Q: What does r2SCAN+rVV10 shifted to the HSE06 gap give for AcMgGeCl [R-3m]?
A: The calculated absorption threshold measured from the band-gap energy is 0.22 eV, the direct optical absorption onset E_onset at 10 μm⁻¹ is 2.12 eV, the coefficient of direct absorption for 589 nm light is 8.1 per μm and the ideal PCE at 0.5 μm absorber thickness (direct transitions only) is 24.5 %.

Task: estimate the r2SCAN+U shifted to the HSE06 gap result for iron orthotitanate [C2/c].
Answer: calculated absorption threshold measured from the band-gap energy 0.30 eV, direct optical absorption onset E_onset at 10 μm⁻¹ 2.51 eV, coefficient of direct absorption for 589 nm light 0.51 per μm and ideal PCE at 0.5 μm absorber thickness (direct transitions only) 16.8 %